{"compound": "hexagonal Na₂MgSi", "space_group": "P6₃/mmc, #194", "system": "temperature: 600, bands: hse06, carriers: holes, doping: 19", "method": "AMSET without the carriers' screening of phonons (r²SCAN's bands fitted to HSE06's, with spin-orbit coupling)", "thermoelectric power from AMSET for 10¹⁹ holes/cm³ at 600 K [uV/K]": 215, "maximum p-type power factor at 600 K from AMSET [μW/(cm K²)]": 49.1, "maximum p-type power factor along the best axis at 600 K from AMSET [μW/(cm K²)]": 72.7, "best-to-worst-axis S²σ ratio at 600 K from AMSET, at the hole concentration that maximises the best-axis S²σ": 35.8, "ZT_max (p-type, T = 600 K, κ_ph assumed)": 1.49}
{"compound": "Pb4GeTe5", "space_group": "R3m", "method": "r2SCAN", "E_form [eV atom⁻¹]": -0.39}
{"compound": "trigonal Mg₁₂SeS₂₂", "space_group": "P3̄, #147", "method": "HSE06", "theoretical density [g/cm3]": 2.66, "formation energy with respect to competing phases [meV per atom]": 45}
{"compound": "monoclinic KMg₂BiSe", "space_group": "P2₁/c, #14", "system": "donors: 10, acceptors: 10, bias: 0.3", "method": "HSE06 with spin-orbit coupling, on the junction's k-mesh", "calculated band gap of the junction material with spin-orbit coupling [eV]": 1.36}
{"compound": "orthorhombic Hg₂GeTe₄", "space_group": "P2₁2₁2₁, #19", "method": "r²SCAN+rVV10", "volume per atom [A^3/atom]": 32.9}
{"compound": "monoclinic zirconium titanate (ZrTiO₄)", "space_group": "P2/c, #13", "method": "r²SCAN+rVV10", "pressure derivative of the average refractive index (dn/dP) [10⁻³ per GPa]": -0.01, "largest stress-optical coefficient [per TPa]": 12.85, "maximum acousto-optic figure of merit M_2 for longitudinal waves [10⁻¹⁵ s³/kg]": 2.54, "maximum Brillouin figure of merit n⁷p²/(ρv) [10⁻⁹ m² s/kg]": 153}
{"compound": "monoclinic CaFeScO₄", "space_group": "P2₁/m, #11", "system": "gap: HSE06, wavelength: 193, thickness: 500", "method": "r²SCAN+U with independent particles and HSE06's gap, at long wavelengths", "long-wavelength refractive index (IPA)": 2.09, "Δn(ω→0) in the IPA": 0.075}
{"compound": "orthorhombic TlIn₃S₃", "space_group": "Pnnm, #58", "system": "temperature: 300, bands: hse06, carriers: electrons, doping: 19", "method": "perturbation theory (r²SCAN)", "ε_inf specified in the AMSET settings": 9.2}
{"compound": "LiLuFeH6", "space_group": "P63mc", "system": "temperature: 300", "method": "Boltzmann equation in PET-MAD, on a structure that the potential relaxed and DFT didn't", "coherence fraction κ_C/κ_L at room temperature (MLIP, BTE) [%]": 2.00, "fractional four-phonon scattering rate Γ_4/Γ_tot of heat-carrying phonons at room temperature from the Boltzmann transport equation (BTE) using an ML interatomic potential [%]": 7.0, "phonon mean-free-path at a normalised accumulated thermal conductivity of 0.5 at room temperature (Peierls–Boltzmann equation, ML interatomic potential) [nm]": 51.5, "lattice thermal conductivity κ_a at room temperature (Boltzmann transport, ML potential) [W m-1 K-1]": 8.02, "bb component of the lattice thermal conductivity tensor at room temperature (BTE with MLIP force constants) [W m-1 K-1]": 8.02, "κ_L,c(300 K) from MLIP + phonon BTE [W m-1 K-1]": 8.43}
{"compound": "TiV2O7", "space_group": "P1", "method": "r²SCAN+U", "E_form [eV atom⁻¹]": -2.56}
{"compound": "La3TaV2O12", "space_group": "C2/c", "method": "r2SCAN", "volume per atom [A^3/atom]": 13.7}
{"compound": "chalcopyrite BeSiP₂", "method": "HSE06 with spin-orbit coupling, on the junction's k-mesh", "calculated band gap of the junction material with spin-orbit coupling [eV]": 1.85}
{"compound": "orthorhombic CoGeTe", "space_group": "Pbca, #61", "system": "temperature: 600, bands: hse06, doping: 21", "method": "r²SCAN's bands fitted to HSE06's (with spin-orbit coupling)", "band gap E_g used in the calculation (HSE06 including spin–orbit interaction, overlap counted as negative) [eV]": 0.77}
{"compound": "rhombohedral ZnInNS", "space_group": "R3m, #160", "method": "r²SCAN+rVV10", "B_0 [GPa]": 108}
{"compound": "FeZrTe", "space_group": "F-43m", "method": "HSEsol", "volume per atom [A^3/atom]": 17.6}
{"compound": "Mg4ZrN4", "space_group": "P-1", "method": "r2SCAN", "B_0 [GPa]": 113}
{"compound": "cubic TiNbRu₂", "space_group": "Fm3̄m, #225", "system": "(221) slab", "method": "r2SCAN", "WF [eV]": 4.04}
{"compound": "tetragonal SrAl₃Si", "space_group": "I4mm, #107", "method": "r2SCAN", "theoretical density [g/cm3]": 3.08, "formation energy with respect to competing phases [meV per atom]": 51, "cohesive energy [eV atom⁻¹]": 3.71, "density of states at the Fermi energy [per eV per atom]": 0.33}
{"compound": "monoclinic LiZr₃TaN₆", "space_group": "C2, #5", "method": "PBEsol", "theoretical density [g/cm3]": 6.77, "formation energy with respect to competing phases [meV per atom]": 30}
{"compound": "hexagonal BaCo₂Al₉", "space_group": "P6/mmm, #191", "method": "r2SCAN", "net magnetization [μB/atom]": 0.00}
{"compound": "HgCd2", "space_group": "P63/mmc", "system": "(11-22) surface", "method": "r²SCAN+rVV10", "surface energy per unit area [J/m^2]": 0.71}
{"compound": "cubic Bi₄Pt₄O₁₃", "space_group": "F4̄3m, #216", "method": "r2SCAN", "net magnetization [μB/atom]": 0.00}
{"compound": "orthorhombic ScZr₂N₃F₂", "space_group": "Cmcm, #63", "method": "r2SCAN", "E_form [eV atom⁻¹]": -2.62}
{"compound": "rhombohedral ScGeSe₃", "space_group": "R3̄, #148", "method": "HSE06", "calculated smallest direct gap [eV]": 2.01}
{"compound": "trigonal BaHf₂N₃", "space_group": "P3̄m1, #164", "method": "r2SCAN", "principal plasma energy ratio ħω_p,mid/ħω_p,max": 1, "solar absorptance α_s (flat surface) [%]": 55, "visible light transmission (VLT) at 10 nm film thickness [%]": 86, "Q_LSP (−ε′/ε″) at 633 nm": 0.00, "optical reflectance for 633 nm light [%]": 15, "polarization-dependent reflectance difference (633 nm) [points]": 3}
{"compound": "monoclinic Ba₂NiTeO₆", "space_group": "C2/m, #12", "system": "(311̄) slab", "method": "r²SCAN+U", "surface energy per unit area [J/m^2]": 0.95}
{"compound": "rhombohedral Hf₃O₃N₂", "space_group": "R3̄m, #166", "method": "HSE06", "volume per atom [A^3/atom]": 11.5}
{"compound": "LaGeAsO6", "space_group": "P312", "method": "r2SCAN", "net magnetization [μB/atom]": 0.00}
{"compound": "orthorhombic germanium monosulfide", "method": "HSE06", "HSE06 conduction-band complexity factor": 2, "HSE06 electron effective mass along the lightest direction [m0]": 0.17, "HSE06 electron effective mass along the heaviest direction [m0]": 0.34, "smallest HSE06 direct gap between the first and second conduction bands near the band edge [eV]": 0.00, "assured Fermi surface complexity factor for electrons from HSE06": 2, "assured electron density-of-states effective mass (HSE06) [m0]": 0.35}
{"compound": "CsCl-type ruthenium aluminide", "method": "r²SCAN, with independent particles", "imaginary part of the film's refractive index at 193 nm": 0.80, "n_film(193 nm)": 2.29, "thickness giving an optical density (OD) of 3 at a wavelength of 193 nm [nm]": 130}
{"compound": "orthorhombic bismuth scandate (BiScO₃)", "space_group": "Pnma, #62", "method": "r2SCAN", "theoretical density [g/cm3]": 7.67, "formation energy with respect to competing phases [meV per atom]": 36, "cohesive energy [eV atom⁻¹]": 5.50}
{"compound": "monoclinic Ag₂HgGeSe₃S", "space_group": "Cm, #8", "system": "temperature: 300", "method": "PET-OMAD, anharmonic (SCPH), on a structure that the potential relaxed and DFT didn't", "σ^A (300 K, SCPH, MLIP, no zero-point motion)": 0.34}